Computed values

DFT-r2SCAN run on Fe8 Sc3 Ti1 (space group R3m), neutral scandium vacancy (next to 12 Fe, 1 Sc and 3 Ti), 36 atoms per supercell (remark: doubtful) finished: density of states within about 0.4 eV of the Fermi level = 0.708 states/eV per atom, spin polarisation near the Fermi level = -42.24 %, net spin moment of the cell = 42.35 μB, largest spin moment on one atom = 2.554 μB
DFT-r2SCAN run on Co3 Si1 (space group Fm-3m), neutral silicon vacancy, 32 atoms per supercell finished: density of states within about 0.4 eV of the Fermi level = 0.636 states/eV per atom, spin polarisation near the Fermi level = -42.87 %, net spin moment of the cell = 35.03 μB, largest spin moment on one atom = 1.885 μB
DFT (LDA) run on In2Te (space group P-3m1), Bi substituting for Te, 1 in 9 (remark: doubtful) finished: density of states within about 0.4 eV of the Fermi level = 0.297 states/eV per atom
r²SCAN+D3(BJ) run on La5IrGa2 (space group Pbam), neutral La vacancy (next to 1 Ir), 32-atom cell finished: density of states within about 0.4 eV of the Fermi level = 0.926 states/eV per atom